First-principles data

According to SCAN, CoW [Pm-3m] (remark: not the ground state) has a density of states within about 0.2 eV of the Fermi level of 0.697 states/eV per atom, a spin polarisation near the Fermi level of 15.11 % and a largest spin moment on one atom of 1.797 μB.
At the PBEsol+SOC level, ScWO4 [Cmmm] (keeping the DyWO4 lattice) shows a density of states within about 0.2 eV of the Fermi level of 0.645 states/eV per atom.
At the optB88-vdW level, Mg2BC2 [I4/mmm] shows a density of states within about 0.2 eV of the Fermi level of 0.193 states/eV per atom.
According to PBEsol, RuPd5 [P-62m] (under uniaxial strain of -1.5% in the [11-20] direction) (remark: doubtful: the average over energy may be far from the value at the Fermi level itself, and can even change the other way) has a density of states within about 0.2 eV of the Fermi level of 1.849 states/eV per atom.